DFT results

Compound & Space group & Case & Functional & Remark & Result \\
\hline
orthorhombic ScZr7(100) slab & Immm & 7.8 Å film & HSE06 hybrid DFT & - & calculated band gap 0.00 eV \\
Zn2Sn2P2BiSb & P1 & - & PET-MAD-S 1.6 (machine-learned potential) & - & bulk modulus 53 GPa \\
UOs2 & P63/mmc & (10-10) surface, 14.0 Å film & HSE06 hybrid DFT & doubtful: it includes the strain energy of another functional's geometry & surface energy 2.68 J/m2 \\
rhombohedral Ga4AlPSb4 & R3m & - & HSE06 hybrid DFT & - & density of states within about 0.2 eV of the Fermi level 0.021 states/eV per atom \\
monoclinic Ge9Si5 & Cm & neutral Si vacancy (V(Si)) (site 1 of 5), 42-atom cell, Si-rich & DFT-LDA & doubtful: it includes the strain energy of another functional's geometry & formation energy 2.78 eV \\
wurtzite InN & P63mc & Cl substituting for N, 1 in 18 & HSE06 hybrid DFT & doubtful: it includes the strain energy of another functional's geometry & substitution energy 1.07 eV \\
hexagonal Ta4V3 & P6/mmm & neutral Ta-on-vanadium antisite (Ta(V)), 28-atom cell & HSE06 hybrid DFT & - & density of states within about 0.4 eV of the Fermi level 0.680 states/eV per atom \\
trigonal SrMg5P4 & P-3m1 & neutral P vacancy (V(P)) (7-fold site), 40-atom cell & r2SCAN meta-GGA & - & mean outward shift of the defect site's first shell of neighbours -0.014 Å; largest shift of a host atom 0.264 Å \\